Calculated properties

CaHgSn, (10-10) film, about 8 Å thick by HISS+SOC → vacuum work function 4.26 eV
Ca2 Ga2 O5 (Ima2) by PBEsol+U → calculated width of the largest electronic gap close to EF 2.336 eV, calculated electronic gap between occupied and empty levels 2.336 eV